First-principles data

When VTa2Mo in P4/mmm, no. 123 is calculated with DFT (r2SCAN), the ρ(300 K) is 15 micro-ohm cm.